Calculated properties

initially clean Ge(100)-p(2×2) with buckled dimers after adsorption of 9.4 N atoms per nm², 1.28 nm² cell; r²SCAN+rVV10 (remark: a rebuilt layer, which a real surface needn't reach); avg. Bader partial charge prior to modification, surface Ge binding 2 added N 0.03 e; mean Bader charge of surface Ge bonded to 2 added N, after modification 1.07 e; mean Ge–Ge back-bond length before modification, for back bonds that stay intact, surface Ge bonded to 2 of the added N 2.491 angstrom; mean d(Ge–Ge) of intact back bonds, post-modification, surface Ge with 2 added N 2.473 angstrom
GaN(0001), with NH2 on three in four of the top Ga atoms and NH3 on the rest, after adsorbing 3.8 HCl per nm², 1.05 nm² cell; r²SCAN+rVV10 (remark: a rebuilt layer, which a real surface needn't reach; the polar slab has an unscreened field); avg. Bader partial charge prior to modification, surface Ga binding 1 added Cl 1.68 e; mean Bader charge of surface Ga bonded to 1 added Cl, after modification 1.67 e; mean Ga–N back-bond length before modification, for back bonds that stay intact, surface Ga bonded to 1 of the added Cl 1.925 angstrom; mean Ga–N back-bond length after modification, intact back bonds of surface Ga bonded to 1 added Cl 1.923 angstrom
initially bare rutile TiO2(110), after replacing 3.5 O per nm² by S, 1.15 nm² cell; r²SCAN+rVV10 (remark: sensitive to the slab's thickness); avg. Bader partial charge prior to modification, surface Ti binding 1 added S 2.33 e; mean Bader charge of surface Ti bonded to 1 added S, after modification 2.25 e; mean Ti–O back-bond length before modification, for back bonds that stay intact, surface Ti bonded to 1 of the added S 1.965 angstrom; mean Ti–O back-bond length after modification, intact back bonds of surface Ti bonded to 1 added S 1.934 angstrom
N-covered W(110) at a coverage of 10.6 N atoms/nm², starting from the clean surface, 0.85 nm² cell; r²SCAN+rVV10 (remark: a rebuilt layer, which a real surface needn't reach); mean Bader charge on the unmodified surface, lifted W bonded to 3 added N -0.07 e; mean Bader charge after the modification, lifted surface W bonded to 3 N of the added atoms 1.49 e; mean W–W back-bond length before modification (intact bonds, lifted surface W bonded to 3 added N) 2.739 angstrom; avg. d(W–W) of intact backbonds after modification (lifted surface W bound to 3 added N) 2.596 angstrom
O-adsorbed ZrN(100) (θ = 28.6 O/nm², initially adsorbate-free surface), 0.84 nm² cell; r²SCAN+rVV10 (remark: a rebuilt layer, which a real surface needn't reach; its electronic state is in doubt; the slab may be too thin); mean Bader charge on the unmodified surface, lifted Zr bonded to 5 added O 1.99 e; mean Bader charge after the modification, lifted surface Zr bonded to 5 O of the added atoms 2.59 e; avg. Zr–N backbond length, pre-modification (only bonds left intact, raised surface Zr with 5 added O attached) 2.294 angstrom; mean interatomic distance r(Zr–N) in the modified structure for intact back bonds of outward-displaced surface Zr coordinated by 5 added O 2.070 angstrom
4H-SiC(0001) with one H on each top Si atom, after adsorbing 4.1 HF per nm², 0.98 nm² cell; r²SCAN+rVV10 (remark: a rebuilt layer, which a real surface needn't reach; on the hexagonally stacked one of this polytype's two terraces); avg. Bader partial charge prior to modification, surface Si binding 1 added F 2.87 e; mean Bader charge of surface Si bonded to 1 added F, after modification 3.05 e; mean Si–C back-bond length before modification, for back bonds that stay intact, surface Si bonded to 1 of the added F 1.879 angstrom; mean Si–C back-bond length after modification, intact back bonds of surface Si bonded to 1 added F 1.859 angstrom
pristine rutile GeO$_2$(110) after substitution of 2 F for each of 8.4 O/nm², 1.07 nm² cell; r²SCAN+rVV10 (remark: sensitive to the slab's thickness); mean Bader charge on the unmodified surface, lifted Ge bonded to 3 added F 2.56 e; mean Bader charge after the modification, lifted surface Ge bonded to 3 F of the added atoms 2.69 e
Si(111)-F surface with 10.4 nm⁻² of additional adsorbed F on top of one F per top Si atom, 1.15 nm² cell; r²SCAN+rVV10 (remark: a rebuilt layer, which a real surface needn't reach); mean Bader charge on the unmodified surface, lifted Si bonded to 1 added F 0.88 e
α-Al$_2$O$_3$(0001) (initially bare) after replacement of 5.1 O/nm² with 2 Br per O, 1.37 nm² cell; r²SCAN+rVV10 (remark: a rebuilt layer, which a real surface needn't reach); mean Bader charge on the unmodified surface, lifted Al bonded to 4 added Br 2.60 e; mean Bader charge after the modification, lifted surface Al bonded to 4 Br of the added atoms 2.37 e
a-Si$_2$N$_2$O surface with 1.7 NH$_2$, 3.4 OH and 3.4 NH per nm², after 5.1 HCl per nm² have adsorbed, 1.18 nm² cell; r²SCAN+rVV10 (remark: a rebuilt layer, which a real surface needn't reach; one patch of a glass that a learned potential made; the starting surface has a lower form); avg. Bader partial charge prior to modification, surface N binding 1 added H -2.22 e; mean Bader charge of surface N bonded to 1 added H, after modification -1.92 e; mean N–Si back-bond length before modification, for back bonds that stay intact, surface N bonded to 1 of the added H 1.727 angstrom; mean N–Si back-bond length after modification, intact back bonds of surface N bonded to 1 added H 1.761 angstrom